Computed values

## Rb₂CsSiF₇ in P4/mbm
r2SCAN results
theoretical density: 4.09 g/cm³
E_hull (compound itself excluded from the hull): -5 meV/atom
crystal binding energy relative to isolated atoms: 4.51 eV atom⁻¹